Simulation summary

Calculations on orthorhombic SnHg2Cd2S5 [Imm2] with r2SCAN-L yield a heat of formation of -0.39 eV per atom. Calculations on tetragonal Ga2SbS4 [I4/m] with HSE06 hybrid DFT yield a heat of formation of -0.46 eV per atom. With RPA@PBEsol, we obtain for tetragonal NaTiSe2 [I-4m2] (remark: doubtful: it includes the strain energy of another functional's geometry) a heat of formation of -1.07 eV per atom. Calculations on rhombohedral Ti2NbSe6 [R-3] with rVV10 yield a heat of formation of -0.97 eV per atom.